Simulation summary

Q: What does LDA (VWN) give for PtAu4Mg4 (I4/mmm) (on the lattice of PtAu4Ag4)?
A: The density of states within about 0.2 eV of the Fermi energy is 0.378 states/eV per atom.

Task: estimate the r²SCAN-L result for Nb2TaMo6 (C2/m, #12) (-4.5% uniaxial strain parallel to [100]).
Answer: density of states within about 0.2 eV of the Fermi energy 0.525 states/eV per atom

Task: estimate the DFT-PBEsol result for MgTaPdAu (P4mm, #99).
Answer: density of states within about 0.2 eV of the Fermi energy 0.616 states/eV per atom and average vF 5.261 10⁵ m/s

Q: What does LDA (VWN) give for HfRh5 (Cmmm, #65) (at a pressure of 8 GPa)?
A: The density of states within about 0.2 eV of the Fermi energy is 1.105 states/eV per atom.

Task: estimate the OFR2 result for Fe7Ru (Fm-3m, #225).
Answer: density of states within about 0.2 eV of the Fermi energy 1.369 states/eV per atom, degree of spin polarisation around EF -40.49 % and maximum atom-resolved spin moment 2.849 Bohr magnetons

Task: estimate the DFT-HSE06 result for Au2AgIn (I4/mmm, #139) (in the Au2CuIn lattice).
Answer: density of states within about 0.2 eV of the Fermi energy 0.220 states/eV per atom and average vF 16.47 10⁵ m/s

Task: estimate the HSE12s+SOC result for LuIrAl (P-62m, #189) ((0001) biaxial strain, ε = -3.6%).
Answer: density of states within about 0.2 eV of the Fermi energy 0.568 states/eV per atom and average in-plane stress (tensile positive) -4.707 GPa

Q: What does DFT-r2SCAN give for Fe5PtPdNi (Amm2, #38)?
A: The density of states within about 0.2 eV of the Fermi energy is 0.680 states/eV per atom, the degree of spin polarisation around EF is -61.65 % and the maximum atom-resolved spin moment is 2.995 Bohr magnetons.

Task: estimate the DFT-r2SCAN result for Ti4GeC2Se (P-6m2, #187) (in the Ti4SnC2Se lattice).
Answer: density of states within about 0.2 eV of the Fermi energy 0.428 states/eV per atom

Task: estimate the DFT-PBEsol result for Nb4P5 (I4/m, #87).
Answer: density of states within about 0.2 eV of the Fermi energy 0.550 states/eV per atom

Task: estimate the TM result for W2Co3Ag3 (Amm2).
Answer: density of states within about 0.2 eV of the Fermi energy 1.017 states/eV per atom

Q: What does DFT-PBEsol give for Ti5In4 (I4/mmm, #139) (+4.5% [100]/[001] shear strain)?
A: The density of states within about 0.2 eV of the Fermi energy is 0.852 states/eV per atom, the strain-induced change in total energy is 8.546 meV per atom and the shear stress component is 3.227 GPa.

Task: estimate the DFT-r2SCAN result for CdHfRh4Zn2 (P4/mmm, #123).
Answer: density of states within about 0.2 eV of the Fermi energy 0.354 states/eV per atom

Q: What does DFT-r2SCAN give for MnCo4Al2In (Pmmm) (remark: doubtful)?
A: The density of states within about 0.2 eV of the Fermi energy is 0.362 states/eV per atom, the degree of spin polarisation around EF is 49.90 % and the maximum atom-resolved spin moment is 3.321 Bohr magnetons.

Q: What does r²SCAN+SOC give for TaZn (P4/nmm)?
A: The density of states within about 0.2 eV of the Fermi energy is 0.822 states/eV per atom.

Task: estimate the DFT (LDA) result for Mo2In2C (P63/mmc, #194) ((0001) plane strained biaxially by +2%, remaining dimensions unchanged).
Answer: density of states within about 0.2 eV of the Fermi energy 0.606 states/eV per atom

Q: What does DFT-r2SCAN give for In5N3As2 (I4/mmm, #139) (at a pressure of 12 GPa)?
A: The density of states within about 0.2 eV of the Fermi energy is 0.205 states/eV per atom.

Task: estimate the DFT-PBEsol result for Ni3Au4 (I4/mmm, #139) (+1.2% uniaxial strain parallel to [100]).
Answer: density of states within about 0.2 eV of the Fermi energy 0.954 states/eV per atom, degree of spin polarisation around EF -39.02 %, maximum atom-resolved spin moment 0.470 Bohr magnetons, strain-induced change in total energy 0.119 meV per atom and axial stress under uniaxial loading (tensile positive) 0.387 GPa

Task: estimate the WC result for Sr2AgAl (P21/m).
Answer: density of states within about 0.2 eV of the Fermi energy 0.776 states/eV per atom

Task: estimate the DFT-r2SCAN result for Mo4W5 (C2/m, #12) ((001) plane strained biaxially by -3%, remaining dimensions unchanged).
Answer: density of states within about 0.2 eV of the Fermi energy 0.466 states/eV per atom, strain-induced change in total energy 68.87 meV per atom and average in-plane stress (tensile positive) -24.53 GPa

Q: What does DFT-r2SCAN give for CoB (Pnma, #62) (+1.5% [100]/[010] shear strain) (remark: doubtful: the average over energy may be far from the value at the Fermi level itself, and can even change the other way)?
A: The density of states within about 0.2 eV of the Fermi energy is 0.190 states/eV per atom.

Q: What does DFT-PBEsol give for CoPtPd2Si4 (Pm, #6)?
A: The density of states within about 0.2 eV of the Fermi energy is 0.275 states/eV per atom.

Task: estimate the optPBE-vdW result for RhNiCuAl (Pmmm, #47).
Answer: density of states within about 0.2 eV of the Fermi energy 0.448 states/eV per atom and average vF 3.287 10⁵ m/s

Task: estimate the MVS result for Ba2AgAu4Sb3 (P-4m2, #115) (+1.5% uniaxial strain parallel to [110]).
Answer: density of states within about 0.2 eV of the Fermi energy 0.257 states/eV per atom